Ca6Ir5Al7 [P63/mcm] was studied in DFT-r2SCAN, where its 5d orbital population per Ir atom (occupied states) equals 8.4, its occupied Ir 5d band centre relative to EF equals -2.48 eV, its 3p orbital population per Al atom (occupied states) equals 2.5 and its occupied Al 3p band centre relative to EF equals -2.90 eV.